First-principles data

Ni9Co (P2_1, monoclinic) was studied in r2SCAN meta-GGA, where its volume equals 11 Å³ per atom.